{"formula": "chlorinated monoclinic HfO2(-111), with 9.2 Cl per nm²", "case": "top Hf atom (originally bonded to 4 O and 3 Cl) carrying 1 CF3COO (the surface has 1 Cl fewer), 1.31 nm² cell", "xc": "r2SCAN+rVV10", "remark": "includes the strain of a crowded layer", "Bader net atomic charge (NAC) of Hf [e]": 2.56, "total ligand charge from Bader analysis [e]": -0.76, "outward atomic displacement of Hf [angstrom]": 2.72, "shortest surface bond of the Hf atom [angstrom]": 2.08, "number of surface atoms still bonded to the Hf atom": 3}